DFT results

Calculations on a Ga atom (bonded to 5 O at 1.87 to 2.02 Å) in amorphous 1:2:1 indium-gallium-zinc oxide (defect-free quenched configuration #4) with HSE06 on r2SCAN geometries (remark: such values missed their lab check; a learned potential made the glass) yield a quadrupole coupling C_Q of ⁷¹Ga of 12.3 MHz.

With HSE06-D3(BJ)//r2SCAN+rVV10, we obtain for the reaction MoCl5 → MoCl4* + Cl* at a full inhibitor layer of acetic acid (bound by AcOH + OH* → C2H3O2* + H2O; 4.5 per nm²), less one molecule per cell, on hydroxylated m-ZrO2(-111) with 4.5 × 10¹⁴ bridging OH/cm² (surface cell area 1.33 nm²) (remark: not checked against measurements; a higher saddle may lie on the way; an unconfirmed saddle) a transition-state energy (relative to the separated reactants) of -0.51 eV, an activation barrier (from the adsorbed state) of 0.69 eV and a shift of the transition-state energy by the inhibitor (inhibited less uninhibited surface, each at its best site) of 2.91 eV.

Calculations on asymmetric Σ33 CSL boundary in bcc Mo with interstitial O, planes (-2 -13 5)/(-3 -3 2), misorientation 33.6° (MLFF-screened site, rank 8 out of 90 counting from the most stable, areal solute concentration 0.72 atoms/nm²) with r2SCAN (remark: not checked against measurements) yield a segregation energy from its most stable site in bulk Mo (negative if bound) of -1.96 eV.

Calculations on La2Sn5 (No. 65) (r²SCAN geometry, a < c < b setting) with r2SCAN + SOC yield a ballistic conductance per area (across the (001) plane) of 0.265 ×10¹⁵ S/m², a ballistic conductance per area (across the (100) plane) of 0.285 ×10¹⁵ S/m², a ballistic conductance per area (across the (010) plane) of 0.171 ×10¹⁵ S/m², a ballistic conductance per area (across the (110) plane) of 0.284 ×10¹⁵ S/m², a ballistic conductance per area (across the (101) plane) of 0.265 ×10¹⁵ S/m² and a ballistic conductance per area (across the (011) plane) of 0.265 ×10¹⁵ S/m².

Calculations on the isolated neutral F–W diatomic system (vs. E_cm, classical scattering on the repulsive part of V(r), lowest state found) with scalar-relativistic PBE0 (remark: not checked against measurements) yield a momentum-transfer cross section (at 100 eV) of 2.91 Å², a momentum-transfer cross section (at 300 eV) of 1.81 Å², a momentum-transfer cross section (at 1000 eV) of 0.971 Å² and a momentum-transfer cross section (at 3000 eV) of 0.480 Å².

With r2SCAN + SOC + Boltzmann transport with a constant mean free path, we obtain for KHg2 (No. 74) (r2SCAN-optimized geometry with lattice parameters a < b < c) (remark: the same calculation in r2SCAN missed its lab check) an apparent carrier density from the size of the mean Hall coefficient at 295 K of 2.28 ×10²² cm⁻³ and a Hall mobility at 295 K per nm of mean free path of 1.42 cm²/(V s).

With scalar-relativistic LDA, we obtain for the isolated neutral Se–Tl diatomic system (lowest-lying state found, measured from the free-atom dissociation limit) (remark: not checked against measurements; lacks spin-orbit coupling, which matters here) an interaction energy (1.8 Å apart) of 2.801 eV, an interaction energy (2 Å apart) of -1.498 eV and an interaction energy (2.2 Å apart) of -3.119 eV.

With ωB97M-V//ωB97X-D3(BJ), we obtain for the gas-phase dissociation YOF⁻ → YF + O⁻ (remark: not checked against measurements) a dissociation energy at 0 K of 5.71 eV.

Calculations on a single tantalum adatom at a close-packed step of W(110) with transition-state theory on r2SCAN+rVV10 (remark: this method missed its lab check on barriers; the slab's magnetism may be an artefact) yield a rate per path of hopping on the terrace (25 °C) of 0.19 s⁻¹, a rate per path of hopping on the terrace (100 °C) of 73 s⁻¹, a rate per path of hopping on the terrace (250 °C) of 65000 s⁻¹ and a rate per path of hopping on the terrace (400 °C) of 2.8e+06 s⁻¹.

Calculations on an O atom (bonded to 1 In, 1 Ga and 2 Zn; 2.78 Å from the defect) at an O vacancy holding one H (charge -1; as H on metal; the missing O was bonded to 3 Ga; nearest metals Ga at 1.9 Å, Ga at 2.4 Å, Ga at 2.5 Å, Ga at 2.7 Å and Zn at 3.4 Å) in amorphous InGaZnO4 quenched at 3 K/ps with r2SCAN (remark: not checked against measurements; a learned potential made the glass; it may ionize in a larger cell; metals trap two of the electrons, and in HSE06 such forms are almost never as stable as charge +1; without the cell's charged background, about 0.2 eV higher per unit of positive charge; with the core hole its sign may differ) yield an initial-state O 1s binding-energy shift (relative to its element's mean in the defect-free film) of 0.43 eV and an initial-state O 1s binding-energy shift (relative to the same atom without the defect) of 0.27 eV.

With HSE06, we obtain for the Sb-for-Si substitution at an undercoordinated Si site (three Si–N back bonds, one dangling bond) near the interface in SiO2-capped Si3N4 (in the amorphous Si3N4, 2.0 Å away from interface 1) (remark: one site in one model; shallow levels aren't counted; the defect moves or rebonds away from this site) a stable charge with the Fermi level at the VBM of amorphous Si3N4 of 0.00 e and a stable charge with the Fermi level at the CBM of amorphous Si3N4 of -2 e.

With scalar-relativistic MP2, we obtain for an isolated pair of neutral P and Tc atoms (lowest electronic state found, head-on collision, by centre-of-mass energy) (remark: not checked against measurements) a distance of closest approach (at 1000 eV) of 0.532 Å and a distance of closest approach (at 3000 eV) of 0.3615 Å.

Calculations on an O atom (bonded to 3 In; 2.90 Å from the defect) at an O vacancy (charge 0; the missing O was bonded to 2 In, 1 Ga and 1 Zn; nearest metals In at 1.4 Å, Ga at 1.7 Å, Zn at 2.5 Å, In at 2.5 Å and In at 3.7 Å) in amorphous 3:1:1 indium-gallium-zinc oxide with HSE06 on r2SCAN geometries (remark: such values missed their lab check; a learned potential made the glass) yield a quadrupole coupling C_Q of ¹⁷O of 5.60 MHz.

Calculations on CHCHC(a) → CCHC(a) + H(a) on the Ni(111) facet with harmonic transition-state theory on rev-vdW-DF2 (remark: this method missed its lab check on barriers) yield a log10 of the forward rate constant in s⁻¹ (200 °C) of 6.0, a log10 of the forward rate constant in s⁻¹ (300 °C) of 7.2, a log10 of the forward rate constant in s⁻¹ (400 °C) of 8.2 and a log10 of the backward rate constant in s⁻¹ (300 °C, per site at unit coverages) of 7.8.

With rev-vdW-DF2//r2SCAN+rVV10, we obtain for the reaction SiHCl3(g) → SiCl3* + H* (dissociative adsorption) at two bonded surface atoms (bare Ge and bare Ge) on otherwise H-covered Ge(110) (1.36 nm² cell) (remark: r2SCAN+rVV10 missed its lab check on barriers) an activation barrier (from the adsorbed state) of 0.97 eV, a transition-state energy (relative to the separated reactants) of 0.62 eV, a reverse barrier of 1.82 eV and an overall barrier (largest rise from any state to a later one) of 0.97 eV.

Calculations on the dissociation of Mo(NH)F* into MoF* and NH* on Mo/N-terminated β-Mo2N(001) with RPBE//rev-vdW-DF2 (remark: the barrier may be far too high, as the path may not begin at the reactant's lowest pose) yield an activation barrier from the adsorbed reactant of 1.16 eV.

With HSE06-D3(BJ) on r2SCAN+rVV10 geometries, we obtain for an antiparallel bilayer of GaS on H-MoTe2 in AbA CbbC stacking (stacking order: bottom → top, anions: uppercase, in-plane lattices: strained to match) (remark: not checked against measurements; sensitive to the layer spacing, which this method didn't relax) an energy relative to AbA BaaB stacking of 14.67 meV per unit cell.

Calculations on adsorbed CH3CH(CH3)CH3 on N/Ti-terminated TiN(100) with detailed balance with unit sticking on rev-vdW-DF2 (remark: this method missed its lab check on binding energies) yield a log10 of the desorption rate constant in s⁻¹ (200 °C) of 11.3, a log10 of the desorption rate constant in s⁻¹ (300 °C) of 11.9 and a log10 of the desorption rate constant in s⁻¹ (400 °C) of 12.3.

With LAK ΔSCF on r2SCAN geometries, we obtain for a Ti atom (bonded to 2 O at 1.74 to 1.86 Å and 2 N at 1.96 to 2.00 Å; 1.6 Å from the defect's centre; 1.0 Å outside the electrode's outer plane) at a Ti vacancy (in the electrode's outer plane) in a stack of amorphous HfO2 between TiN(001) electrodes with 5.2 more O per nm² (remark: atoms' shifts narrowly missed their lab check; one small model of the interface; the stack has a lower, rebuilt form; atoms move off their sites) a core-level Ti 2p3/2 binding energy (from the Fermi level, calibrated to one measured line) of 456.23 eV and a core-level Ti 2p binding-energy shift (relative to the mean line inside the electrode without the defect) of 1.30 eV.

With r2SCAN+rVV10, we obtain for the etch step *AlCl2 + *Cl → AlCl3(g) (the Al is an adatom, and takes Cl from the terrace) on (111) surface of aluminum carrying 3.6 Cl per nm² on the terrace (1.10 nm² supercell) (remark: not checked against measurements) an activation barrier of 0.11 eV and an overall barrier (largest rise from any state to a later one, desorption included) of 1.25 eV.

With ωB97X-D3(BJ), we obtain for the gas-phase silylation MoO2I2 + Si2H6 → MoO2(SiH3)I + SiH3I (remark: a species has a lower, rearranged form) a reaction entropy at 298 K and 1 bar of 16.4 J/(mol K) and a zero-point contribution to the reaction enthalpy of 0.4 kJ/mol.

Calculations on nitrogen replacing a dangling-bond silicon atom back-bonded to three carbon atoms close to the interface of SiO2 with the polar surfaces of 4H-SiC (0.8 Å from the SiO2/4H-SiC(0001) Si-face interface (interface 1), on the 4H-SiC side) with TASK (remark: one site in one model; shallow levels aren't counted) yield a stable charge with the Fermi level at the VBM of 4H-SiC of 1 e and a stable charge with the Fermi level at the CBM of 4H-SiC of -1 e.

Calculations on the aqueous cleavage of the Si-O bond of Si((CH2)3NH2)(OH)2-OSiH3 (a cluster model of a low-k film or a silane's monolayer) by HF with H3O⁺ (explicit solvation by 3 extra waters, 1 molar etchant in preassociated form, associative channel) with LC-ωPBE-D3(BJ)/SMD//B3LYP-D4 (remark: this method missed its lab check) yield a Gibbs energy of the reactant complex relative to the separated reactants (25 °C) of -41.8 kJ/mol, a Gibbs energy of the first transition state relative to the separated reactants (Si-F forms, 25 °C) of 4.3 kJ/mol, a Gibbs energy of the first intermediate relative to the separated reactants (adduct, 25 °C) of -5.6 kJ/mol, a Gibbs energy of the second intermediate relative to the separated reactants (adduct, 25 °C) of -18.7 kJ/mol, a Gibbs energy of the third transition state relative to the separated reactants (Si-O breaks, 25 °C) of -11.8 kJ/mol and a Gibbs energy of the product complex relative to the separated reactants (25 °C) of -42.1 kJ/mol.

Calculations on Sn(NMe2)4 adsorbed on Si(100)-(2×1), with one H on each dimer atom (adsorbed as the whole molecule, 0.85 per square nanometre) with r2SCAN+rVV10 (remark: at best metastable, as a reacted form is lower in r2SCAN+rVV10) yield a shortest nonbonded distance from adsorbate N to surface H of 2.68 Å.